Calculated properties

- Mg₃Pd [P6₃/mmc], (112̄0) surface plane, 4.6 Å film: EAM (force field) surface energy σ 0.44 J/m2
- Sr4Cu2Al3 [C2/m], (010) surface, 4.0 Å film: DFT-LDA surface energy σ 0.97 J/m2
- Ti₂Ni [I4/mmm], (101) surface plane, 14.2 Å film: hybrid DFT (HSE06) (remark: doubtful: it includes the strain energy of another functional's geometry) surface energy σ 2.43 J/m2
- WMo₂Ge₆ [Immm], (010) surface plane, 4.1 Å film: hybrid DFT (HSE06) (remark: doubtful: it includes the strain energy of another functional's geometry) surface energy σ 1.77 J/m2
- CaZn₂Bi₂ [P3̄m1], (101̄1) surface plane, 3.5 Å film: SevenNet-l3i5 (machine-learned potential) surface energy σ 0.29 J/m2
- Co₃Cu [R3̄m], (112̄0) surface plane, 7.4 Å film: HISS (remark: doubtful: it includes the strain energy of another functional's geometry) surface energy σ 1.50 J/m2
- SrGaSi [P6̄m2], (112̄0) surface plane, 22.9 Å film: DFT (r2SCAN) surface energy σ 0.83 J/m2
- Ba4Ag2N [P21/m], (010) surface, 7.7 Å film: optB88-vdW (remark: doubtful: it includes the strain energy of another functional's geometry) surface energy σ 0.35 J/m2
- Ti₂MoMn₃ [P4/mmm], (110) surface plane, 6.2 Å film: PET-OMat-S (machine-learned potential) surface energy σ 2.54 J/m2
- Ti₃Ir₂CuGaAl₂ [Amm2], (010) surface plane, 12.4 Å film: PET-MAD-S 1.6 (machine-learned potential) surface energy σ 2.39 J/m2
- BaAu₂SnS₄ [I222], (010) surface plane, 11.5 Å film: hybrid DFT (HSE06) surface energy σ 0.07 J/m2
- PbClI [P4/nmm], (100) surface plane, 11.8 Å film: mBEEF (remark: doubtful: it includes the strain energy of another functional's geometry) surface energy σ 0.00 J/m2
- Sr₂YSbO₆ [R3̄], (112̄0) surface plane, 11.7 Å film: hybrid DFT (HSE06) surface energy σ 1.20 J/m2
- WMo₂Si₆ [Fmmm], (010) surface plane, 7.8 Å film: WC (remark: doubtful: it includes the strain energy of another functional's geometry) surface energy σ 2.55 J/m2
- KNa2VO4 [I-42m], (100) surface, 14.3 Å film: r2SCAN+rVV10 surface energy σ 0.69 J/m2
- BeSiSb₂ [I4̄2d], (110) surface plane, 12.3 Å film: SevenNet-l3i5+D3(BJ) (machine-learned potential) surface energy σ 0.84 J/m2